Cu<sub>9</sub>Al<sub>3</sub>Sn (space group P-43m, no. 215) | r2SCAN | magnetic moment: 0.00 μB/atom